Computed values

CeEuP2 (space group R-3m) by r2SCAN+rVV10 → states at the Fermi level 1.73 per eV per atom
yttrium nickel antimonide (YNi2Sb) (space group P63/mmc) by r²SCAN → states at Fermi level with spin-orbit coupling 0.48 per eV per atom